Computed values

crystal, symmetry, case, functional, remark, result
HfZrO4, Pc, "C on O's site next to Sc on Hf's site, polar orthorhombic phase, Hf and Zr in alternate (001) planes, charge +2, spin 1/2, on the O site with 1 Hf and 2 Zr at a mean 2.11 Å, about C1 symmetry, nucleus: Zr with 7 O at 2.09 to 2.26 Å, 3.21 Å from the atom with the most spin", DD-PBE0 on HSE06 geometries, the isotropic part is numerically unsure by about 3 MHz; the isotropic part lacks core polarization, a_iso(⁹¹Zr) -16.6 MHz
"SiO2(101) (α-cristobalite, 4.9 single silanols/nm²)", -, "band of the C-C stretch of CH2 bonded to two C (mixed with the bend of CH bonded to two C and Ir; rock of CH2 bonded to two C; the 3rd highest in wavenumber of 4 such; one mode per cell) at the reacting site after the step O-H* + Ir(EtCp)(cod) → O-Ir(cod)* + EtCpH (cod = 1,5-cyclooctadiene), 1.6 nm² cell", PBEsol, not checked against measurements; another conformer than in r2SCAN+rVV10; the product may have lower forms, out-of-plane IR intensity per cell 0.8 km/mol
cleavage by aqueous H3PO4 of the Sn–N bond in a Sn(OH)3-NHSn(OH)3 cluster modeling the oxidized surface of tin nitride, -, "3 further explicit waters, etchant at 1 mol/L, a path on which the metal first binds the new group", ωB97M-V/SMD//B3LYP-D4, "this method missed its lab check; the change with temperature is unreliable; rough, as its top isn't a saddle; the metal has fewer neighbors than in many solids, so may react far more easily than its film; the metal may hold too few waters; ωB97M-V's barriers on metals are below measured ones; forms with a further bridge, which can be much lower, were left out", "activation free energy at 80 °C (largest rise from the reactants or any earlier minimum) 71.2 kJ mol⁻¹; log₁₀(k_TST/s⁻¹) per bond (80 °C, [etchant] = 1 M) 2.3; activation free energy at 160 °C (largest rise from the reactants or any earlier minimum) 71.9 kJ mol⁻¹; log₁₀(k_TST/s⁻¹) per bond (160 °C, [etchant] = 1 M) 4.3"
clean Mo(110), -, "C atom (bonded to 2 H, N and C, and to Mo of the surface) of intact adsorbed Hf(NEt2)4, coverage 0.65 per nm²", r2SCAN on r2SCAN+rVV10 geometries, -, "Bader atomic charge q(C) in the electronic ground state 0.25 e; final-state partial charge on C from Bader analysis, including the charge of the core hole -0.77 e; Bader electrons gained by the adsorbate upon core-hole creation (overestimates the charge transfer) 0.60"
HfO2, No. 29, "H at an interstitial site next to an O vacancy, charge -3, at a 3-fold site of O, C1 symmetry", HSE06 at r2SCAN's lattice, the structure may be metastable in r2SCAN, average H–Hf bond length over 2 bonds to the defect H 1.901 Å
"NH2/NH-terminated β-Si3N4(0001) (6.0 NH2 nm⁻², 6.0 NH nm⁻²)", -, "band of the Si-N stretch of NH2 bonded to Hf and Si (one mode per cell) at the reacting site after the step N-H* + Hf(NEtMe)4 → N-Hf(NEtMe)3* + HNEtMe, 1.5 nm² cell", r2SCAN+rVV10, the product may have lower forms, average length of the bonds undergoing the stretching vibration 1.757 Å; Cartesian interatomic force constant along the bond 17.1 eV/Å²; contribution of the assigned motion to the band 78 %
Pca2₁ Hf0.5Zr0.5O2 with 12.5% Ce on the cation sites, -, "(111) film at 0% biaxial strain, one quasi-random Hf14Zr14Ce4O64 cell, uniform polarization reversal with the polar and spacer layers swapping roles", r2SCAN, the same calculation in r2SCAN+rVV10 missed its lab check; real films switch at far lower fields, "intrinsic coercive field from max. dE/dP along the path, forward switching 10.5 MV/cm; Ec,int from the path's maximum slope, backward direction 8.7 MV/cm"
4H-SiC, No. 186, "antisite C on the Si sublattice next to antisite C on the Si sublattice, 4H polytype, charge +1, spin 1/2, on the quasi-cubic site of Si and the quasi-cubic site of Si, about C1 symmetry, nucleus: C with 1 C at 1.56 Å and 2 Si at 1.90 to 1.91 Å, with the most spin", PBEsol on HSE06 geometries, -, carbon-13 contact hyperfine coupling 68.4 MHz; b(¹³C) (where A∥ = a + 2b) 53.7 MHz; ∫(ρ↑ − ρ↓) dV over the atom's Voronoi cell 0.588 electrons